bixbyite indium(III) oxide, Mn on the In site, In site with O coordination number 6 and average bond distance 2.18 Å, supercell moment 3 μB for charge +1, 4 μB for charge 0, metastable atomic arrangement for charge 0
functional: DD-r2SCAN
remark: such values missed their lab check
E_abs for electron photoemission to the conduction band from q = 0 (vertical): 2.57 eV

ferroelectric orthorhombic (Pca2_1) Hf0.5Zr0.5O2(111) sandwiched between short-circuited Rh(111) electrodes, 6 cation planes thick, ordered alloy, fcc Rh strained to fit the film, abrupt single-domain model, polarization counted from cubic fluorite, with 1/2 O removed for each outermost cation at its top interface, polarized away from the top interface
functional: PBEsol on r2SCAN+rVV10 geometries
remark: the same calculation in HSE06 missed its lab check
electron injection barrier at the electrode from which the polarization points away: 1.53 eV
electron injection barrier at the electrode to which the polarization points: 1.86 eV
hole Schottky barrier height with polarization pointing away from the interface: 2.47 eV
p-type Schottky barrier with polarisation pointing towards the interface: 2.15 eV

gas-phase addition reaction of MoOCl4 with HCOOH giving Mo(HCOO)(OH)Cl4
functional: PBE0-D3(BJ)//ωB97X-D3(BJ)
remark: not checked against measurements
activation enthalpy at 298 K relative to the separated reactants on the singlet surface: 91.2 kJ/mol

α-aluminum oxide, Ir on the Al site, charge -3, spin 1/2, about C1 symmetry, nucleus: O with 3 Al at 1.78 to 1.88 Å, 2.55 Å from the atom with the most spin
functional: r2SCAN on HSE06 geometries
remark: this charge is never the stable one
¹⁷O quadrupole coupling constant: 2.71 MHz
atomic spin population (Voronoi partitioning): 0.025 electrons